Simulation summary

compound & case & method & remark & result \\
\hline
amorphous Ga-Zn-O with Ga:Zn = 2:1 & Ga atom (with a share of the trapped electrons; neighbours O at 1.85, 1.86 and 1.86 Å; nearest metal Ga at 2.41 Å; 3.45 Å from the defect) at interstitial H (charge -1; as a hydroxyl; nearest metals Ga at 2.3 Å, Zn at 2.5 Å, Ga at 2.7 Å, Zn at 2.8 Å and Ga at 2.9 Å) & LAK ΔSCF on r2SCAN geometries & not checked against measurements; a learned potential made the glass; metals trap two of the electrons; without the cell's charged background, about 0.2 eV higher per unit of positive charge & XPS chemical shift ΔE$_{b}$ of the Ga 2p level relative to its mean in the defect-free film -0.89 eV \\
amorphous In-Ga oxide (In:Ga = 1:5) & Ga atom (neighbours O at 1.87, 1.87 and 1.91 Å; H at 1.62 Å; nearest metal Ga at 2.98 Å; 1.62 Å from the defect) at an O vacancy holding one H (charge -1; as H on metal; the missing O was bonded to 3 Ga; nearest metals Ga at 1.8 Å, Ga at 1.8 Å, Ga at 2.6 Å, Ga at 3.4 Å and Ga at 3.5 Å) & HSE06 ΔSCF on r2SCAN geometries & not checked against measurements; a learned potential made the glass; metals trap two of the electrons, and in HSE06 such forms are almost never as stable as charge +1; includes a lasting rearrangement of the glass; without the cell's charged background, about 0.2 eV higher per unit of positive charge & XPS chemical shift ΔE$_{b}$ of the Ga 2p level relative to its mean in the defect-free film 0.56 eV \\
amorphous In-Ga-O with In:Ga = 2:1 & Ga atom (neighbours O at 1.90, 1.93, 1.94 and 2.06 Å; H at 1.57 Å; nearest metal Ga at 3.04 Å; 1.57 Å from the defect) at an O vacancy holding one H (charge -1; as H on metal; the missing O was bonded to 1 In and 2 Ga; nearest metals In at 1.5 Å, Ga at 2.1 Å, Ga at 2.1 Å, In at 3.2 Å and Ga at 3.4 Å) & r2SCAN ΔSCF & not checked against measurements; a learned potential made the glass; the structure isn't a minimum in HSE06; it may ionize in a larger cell; metals trap two of the electrons, and in HSE06 such forms are almost never as stable as charge +1; without the cell's charged background, about 0.2 eV higher per unit of positive charge & XPS chemical shift ΔE$_{b}$ of the Ga 2p level relative to its mean in the defect-free film -0.41 eV \\
amorphous In-Ga-Zn oxide (In:Ga:Zn = 1:3:2) & Ga atom (with a share of the trapped electrons; neighbours O at 1.85, 1.90 and 1.92 Å; nearest metal Ga at 2.44 Å; 1.75 Å from the defect) at an O vacancy (charge 0; the missing O was bonded to 1 In and 2 Ga; nearest metals Ga at 1.6 Å, Ga at 1.8 Å, In at 2.5 Å, Ga at 3.0 Å and Zn at 3.2 Å) & LAK ΔSCF on r2SCAN geometries & not checked against measurements; a learned potential made the glass & XPS chemical shift ΔE$_{b}$ of the Ga 2p level relative to its mean in the defect-free film -0.51 eV \\
amorphous Ga-Zn-O with Ga:Zn = 5:1 & Ga atom (neighbours O at 1.81, 1.83, 1.90 and 1.98 Å; nearest metal Ga at 3.16 Å; 3.32 Å from the defect) at an O vacancy (charge +2; the missing O was bonded to 3 Ga; nearest metals Ga at 1.8 Å, Ga at 2.4 Å, Ga at 2.6 Å, Ga at 2.9 Å and Ga at 3.3 Å) & r2SCAN ΔSCF & not checked against measurements; a learned potential made the glass; includes a lasting rearrangement of the glass; without the cell's charged background, about 0.2 eV higher per unit of positive charge & XPS chemical shift ΔE$_{b}$ of the Ga 2p level relative to its mean in the defect-free film 0.42 eV \\
amorphous InGaZnO4 (cooled at 3 K/ps) & Ga atom (neighbours O at 1.82, 1.84, 1.88 and 1.89 Å; nearest metal Zn at 3.11 Å; 2.24 Å from the defect) at interstitial H (charge +1; as a hydroxyl; nearest metals Ga at 2.2 Å, Zn at 2.4 Å, Zn at 2.4 Å, Zn at 2.5 Å and In at 2.7 Å) & HSE06 ΔSCF on r2SCAN geometries & not checked against measurements; a learned potential made the glass; without the cell's charged background, about 0.2 eV higher per unit of positive charge & XPS chemical shift ΔE$_{b}$ of the Ga 2p level relative to its mean in the defect-free film 0.29 eV \\
c-indium sesquioxide & complex of gallium on the indium site and a vacancy on the indium sublattice (GaIn–VIn), charge -1, on the In site with 6 O at 2.13 to 2.23 Å, atom: Ga with 5 O at 1.88 to 2.12 Å, part of the defect & HSE06 ΔSCF on r2SCAN geometries & such values missed their lab check, which had only other elements & ΔE$_{B}$(Ga 2p) relative to Ga_In (q = 0) -0.37 eV \\
amorphous In-Ga-Zn oxide (In:Ga:Zn = 1:2:1) & Ga atom (neighbours O at 1.84, 1.85 and 1.91 Å; H at 1.64 Å; nearest metal Zn at 2.71 Å; 1.64 Å from the defect) at an O vacancy holding one H (charge +1; as H on metal; the missing O was bonded to 2 In and 1 Ga; nearest metals Ga at 1.9 Å, In at 2.3 Å, In at 2.3 Å, Zn at 3.0 Å and In at 3.7 Å) & HSE06 ΔSCF on r2SCAN geometries & not checked against measurements; a learned potential made the glass; without the cell's charged background, about 0.2 eV higher per unit of positive charge & XPS chemical shift ΔE$_{b}$ of the Ga 2p level relative to its mean in the defect-free film 0.20 eV \\
SiO2 on the polar faces of GaN & Ga atom (bonded to 2 N at 1.89 to 1.95 Å and 2 O at 1.98 to 2.00 Å; bonded to the added O; 0.8 Å into the GaN from the interface at the Ga face (0001) of GaN) at an N vacancy with added O (charge +1; 1.3 Å into the GaN from the interface at the Ga face (0001) of GaN) in a stack & PBEsol ΔSCF on HSE06 geometries & atoms' shifts narrowly missed their lab check; one small model of the interface & Ga 2p core-level shift (CLS) from the mean binding energy inside the GaN in the absence of the defect 1.44 eV; Ga 2p initial-state shift with respect to the average binding energy in the interior of the GaN without the defect 1.13 eV; ΔE$_{B}$(Ga 2p), final-state component, referred to the average line inside the GaN in the defect-free structure 0.31 eV \\
amorphous In-Ga-O with In:Ga = 1:2 & Ga atom (neighbours O at 1.84, 1.88, 1.95 and 1.97 Å; H at 1.80 Å; nearest metal Ga at 2.76 Å; 1.8 Å from the defect) at interstitial H (charge -1; as H on metal; nearest metals Ga at 1.8 Å, In at 2.0 Å, In at 2.1 Å, Ga at 3.0 Å and Ga at 3.6 Å) & LAK ΔSCF on r2SCAN geometries & not checked against measurements; a learned potential made the glass; usually not the lowest form at this charge; without the cell's charged background, about 0.2 eV higher per unit of positive charge & XPS chemical shift ΔE$_{b}$ of the Ga 2p level relative to its mean in the defect-free film 0.04 eV \\
amorphous phase of In-Ga-Zn-O with 1:3:6 cation stoichiometry & Ga atom (with a share of the trapped electrons; neighbours O at 1.86, 1.87 and 1.96 Å; nearest metal Zn at 2.46 Å; 1.39 Å from the defect) at an O vacancy (charge 0; the missing O was bonded to 1 Ga and 3 Zn; nearest metals Ga at 1.4 Å, Zn at 1.7 Å, Zn at 1.8 Å, Zn at 2.5 Å and Zn at 3.5 Å) & r2SCAN ΔSCF & not checked against measurements; a learned potential made the glass & XPS chemical shift ΔE$_{b}$ of the Ga 2p level relative to its mean in the defect-free film -0.76 eV \\